We ran DFT-HSE06 on an N vacancy near the interface of amorphous Al2O3 on amorphous Si3N4 (3.1 Å into the amorphous Si3N4 from interface 2, at a site bonded to 3 Si) (remark: one site in one model; a metastable level; the glass itself may hold the carrier; the carrier is trapped on other atoms nearby; this method missed its lab check) and found that its +3/+2 trap level above the valence band edge of amorphous Si₃N₄ is 0.41 eV, its trap depth below the conduction band of amorphous Si₃N₄, +3/+2 transition is 4.03 eV, its +3/+2 trap level above the valence band edge of amorphous Al₂O₃ is 2.54 eV and its trap depth below the conduction band of amorphous Al₂O₃, +3/+2 transition is 2.89 eV.